When CdV2O6 (cadmium metavanadate) (Pbcn) is calculated with r²SCAN+rVV10, the density is 5.24 g/cm³, the energy above competing phases is 12 meV/atom and the cohesive energy is 5.47 eV/atom. Measurements on CdV2O6 (C2/m) find a density of 4280 kg/m³. When Al4SnC4 (P63mc) is calculated with r²SCAN+rVV10, the density is 4.08 g/cm³, the energy above competing phases is 205 meV/atom and the cohesive energy is 5.45 eV/atom. When CaInCrS4 (Imma) is calculated with r²SCAN, the density is 3.49 g/cm³, the energy above competing phases is 105 meV/atom and the cohesive energy is 4.07 eV/atom. We ran r²SCAN on Hf2B (R-3m) and found that its density is 11.48 g/cm³, its cohesive energy is 6.69 eV/atom and its states at Fermi level is 0.696 per eV per atom. When Bi3Te4 (R-3m) is calculated with GGA-PBEsol, the density is 8.11 g/cm³, the energy above competing phases is 43 meV/atom and the states at Fermi level is 0.46 per eV per atom. When Fe4Co3 (R-3m) is calculated with r²SCAN, the density is 8.35 g/cm³, the energy above competing phases is 90 meV/atom, the cohesive energy is 4.79 eV/atom and the states at Fermi level is 0.47 per eV per atom. We ran r²SCAN on spinel MgRh2O4 (Fd-3m) and found that its density is 6.26 g/cm³, its energy above competing phases is -7 meV/atom and its cohesive energy is 4.91 eV/atom. We ran r²SCAN+U on Sr7Cu8MgO16 (I-4m2) and found that its density is 5.64 g/cm³ and its energy above competing phases is 63 meV/atom. We ran r²SCAN+rVV10 on Tb2Au2In (P4/mbm) and found that its density is 11.91 g/cm³, its energy above competing phases is -10 meV/atom and its states at Fermi level is 0.63 per eV per atom. When BaY2F8 (BYF) (C2/m) is calculated with r²SCAN, the density is 5.04 g/cm³, the energy above competing phases is -6 meV/atom and the cohesive energy is 6.01 eV/atom. Measurements on BaY2F8 (C2/m) find a density of 4.97 g/cm³ (monoclinic, single crystal). When MnIr3Al4 (Pmmm) is calculated with r²SCAN, the density is 11.41 g/cm³, the energy above competing phases is 59 meV/atom, the cohesive energy is 5.71 eV/atom and the states at Fermi level is 0.32 per eV per atom. We ran r²SCAN on Fe3Sn4 (C2/m) and found that its density is 8.00 g/cm³, its energy above competing phases is 117 meV/atom, its cohesive energy is 3.75 eV/atom and its states at Fermi level is 0.48 per eV per atom. We ran r²SCAN on Mn4Co3 (R-3) and found that its density is 7.91 g/cm³, its energy above competing phases is 48 meV/atom, its cohesive energy is 4.01 eV/atom and its states at Fermi level is 0.56 per eV per atom. When Y16Mo15O48Te (P-1) is calculated with r²SCAN+U, the density is 6.23 g/cm³ and the energy above competing phases is 61 meV/atom. When Co2ZnB (C2/m) is calculated with GGA-PBEsol, the density is 8.43 g/cm³, the energy above competing phases is 25 meV/atom and the states at Fermi level is 0.81 per eV per atom. When Ni5Ge2 (P63cm) is calculated with r²SCAN, the density is 9.06 g/cm³, the energy above competing phases is 15 meV/atom, the cohesive energy is 4.67 eV/atom and the states at Fermi level is 0.59 per eV per atom. When ilmenite-type TlSbO3 is calculated with r²SCAN+rVV10, the density is 7.21 g/cm³, the energy above competing phases is -82 meV/atom and the cohesive energy is 4.17 eV/atom. When Y3Mg2Cu3 (Cmcm) is calculated with r²SCAN, the density is 4.85 g/cm³, the energy above competing phases is 45 meV/atom, the cohesive energy is 3.61 eV/atom and the states at Fermi level is 0.79 per eV per atom. When Na2MgSn (P63/mmc) is calculated with r²SCAN, the density is 2.85 g/cm³, the energy above competing phases is -39 meV/atom and the cohesive energy is 2.07 eV/atom. When Co2AuTe4 (Fd-3m) is calculated with r²SCAN+rVV10, the density is 8.56 g/cm³, the energy above competing phases is 13 meV/atom, the cohesive energy is 3.55 eV/atom and the states at Fermi level is 0.31 per eV per atom. When Fe6Ga (C2/m) is calculated with r²SCAN, the density is 8.04 g/cm³, the energy above competing phases is 3 meV/atom, the cohesive energy is 4.48 eV/atom and the states at Fermi level is 0.51 per eV per atom. We ran r²SCAN+rVV10 on Sc5SiS4 (I4/m) and found that its density is 3.49 g/cm³, its energy above competing phases is 3 meV/atom, its cohesive energy is 5.73 eV/atom and its states at Fermi level is 0.40 per eV per atom. We ran r²SCAN on Ruddlesden–Popper Sr3Ti2O7 (I4/mmm) and found that its density is 5.05 g/cm³, its energy above competing phases is -2 meV/atom and its cohesive energy is 6.27 eV/atom. When Sc12ZrAl3 (P-6m2) is calculated with r²SCAN, the density is 3.28 g/cm³, the energy above competing phases is 45 meV/atom, the cohesive energy is 4.23 eV/atom and the states at Fermi level is 0.96 per eV per atom.